Calculated properties

amorphous SiO2 with 4.1 OH per nm², bis(diethylamino)silane adsorbed on a full inhibitor layer of (dimethylamino)trimethylsilane (bound by SiMe3(NMe2) + H* → SiC3H9* + C2H7N; 2.8 per nm²), less one molecule per cell,, 1.45 nm² cell | transition-state theory on r2SCAN+rVV10 (remark: not checked against measurements; one patch of a glass that a learned potential made; the slab has a lower form; with estimated vibrations) | log10[k_des,mol (s⁻¹)] at 150 °C 11.7